First-principles data

HSE06 hybrid DFT gives TiPtSi in P63mc a lowest zone-center optical phonon frequency (negative if imaginary) of 93.44 1/cm.

r2SCAN meta-GGA predicts that tetragonal WPtNi2 in #119 has a V/N of 13 Å³/atom.

mTASK predicts that tetragonal InGa3P2Sb2 in #115 has a calculated energy gap of 0.8 eV.

HSE06 hybrid DFT gives tetragonal HfSn3O8 in #115 a calculated minimum direct energy gap of 4.219 eV.